Calculated properties

Crystal & Space group & Method & Remark & Maximum zone-center phonon frequency (no LO-TO splitting) [cm-1] \\
\hline
LiVF6 & C2/m & GGA-PBEsol & without LO-TO splitting & 674 \\